Computed values

Formula; Space group; System; Method; Result
Sr5Bi2O2; C2/m; temperature: 300; r2SCAN meta-GGA; lattice contribution to the c-axis thermal conductivity at room temperature from Boltzmann transport theory at the r2SCAN level 1.21 W/mK
AgZnInTe3; I-42d; -; HSE06 hybrid DFT; volume 32.4 A^3/atom